{"formula": "cubic MgO", "sg": "Fm-3m", "case": "defect pair of Ti at the Mg position and H at an interstitial site (Ti_Mg–H_i), charge -1, C3v symmetry, local vibrational mode: the 2nd highest of 2, 2-fold degenerate", "xc": "HSE06 at r2SCAN's lattice", "harmonic wavenumber [cm-1]": 1622}